DFT results

| crystal | symmetry | case | expt. | functional | remark | calculated band gap [eV] |
|---|---|---|---|---|---|---|
| YScO3 | Pnma, no. 62 | +1.5% uniaxial strain along [100] | YScO3 (phase not stated): band gap = 5.8 eV (film, co-sputtered on Ge) | HSE06 hybrid DFT | - | 6.21 |
| Ga5Sb3N5As3 | Pm, no. 6 | - | - | HSE06 hybrid DFT | - | 0.00 |
| Sr2CaSe3 | Cmcm, no. 63 | +2.25% shear strain between [001] and [010] | - | HSE06 hybrid DFT | - | 2.63 |
| Pt3ZrTeSe7 | P3m1, no. 156 | at 0.5 GPa | - | HSE06+D3(BJ) | - | 0.00 |
| ordered Sr1.5Ca1.5Ge5 | C2, no. 5 | - | - | HSE12s | - | 0.00 |
| ordered CuIn0.25Ga0.25Al0.5S2 | Amm2, no. 38 | -2% uniaxial strain along [100] | - | PBE0-1/3 | - | 3.39 |
| Ba2TiNbO6 | P4/mmm | +1.12% shear strain between [100] and [001] | - | AM05 | - | 0.00 |
| Ag3SeO3F3 | R3, no. 146 | - | - | HSE06 hybrid DFT | - | 0.00 |
| ZnSnAsP | I212121 | +1.2% uniaxial strain along [100] | - | GW (G₀W₀@r²SCAN) | - | 1.09 |
| ZrCoNi | Cmcm, no. 63 | on the lattice of TaCoNi | - | HISS | - | 0.00 |
| LaY3Hf4O14 | R-3m, no. 166 | -1.5% biaxial strain in the (0001) plane, other dimensions held | - | LAK | - | 4.37 |
| MnFe11Ir4 | Pm-3m, no. 221 | -1.6% biaxial strain in the (001) plane | - | OFR2 | - | 0.00 |
| V2S5 | P2_1/m, no. 11 | +1% uniaxial strain along [010] | - | HSE06+D3(BJ) | doubtful | 0.36 |
| Fe4TiSi3 | P4/mmm, no. 123 | - | - | HSE06 hybrid DFT | - | 1.10 |
| UPdSn | P6_3/mmc, no. 194 | - | band gap = 0 eV (CaIn2 type, a metal, no gap) | HISS | - | 0.00 |
| Fe3Pt2 | P6_3/mmc, no. 194 | - | - | rMS-RPBEl | - | 0.00 |